## lone W ad-atom on Al(111)
r2SCAN+rVV10 results
remark: this method missed its lab check on metal adatoms; functionals disagree on its spin
adsorption energy from the free atom (negative if bound): -3.652 eV

## monoclinic GaAl7N8 (No. 8), C interstitial, ordered alloy
r2SCAN with HSE06 band edges results
remark: a lower state may be missing; the host's gap may be too narrow
transition level above valence band (-1/-2): 4.54 eV
transition level below conduction band (-1/-2): 0.69 eV

## sinoite (Si2N2O), Zn at the Si position, charge +1, spin 3/2, about C1 symmetry, nucleus: Si with 1 O at 1.61 Å and 3 N at 1.70 to 1.75 Å, 3.36 Å from the atom with the most spin, mean of 3 alike
hybrid DFT (HSE06) results
remark: not fully relaxed; the isotropic part lacks core polarization
isotropic ²⁹Si hyperfine coupling a: 9.30 MHz
axial ²⁹Si hyperfine coupling b (A∥ = a + 2b): 0.13 MHz

## non-crystalline In–Ga–Zn oxide with [In]:[Ga]:[Zn] = 5:1:3, O atom (bonded to 2 In and 2 Zn; 3.92 Å from the defect) at interstitial H (charge +1; as a hydroxyl; nearest metals In at 2.5 Å, In at 2.6 Å, In at 2.7 Å, In at 2.7 Å and In at 3.0 Å)
HSE06 on r2SCAN geometries results
remark: such values missed their lab check; a learned potential made the glass
quadrupole coupling C_Q of ¹⁷O: -1.47 MHz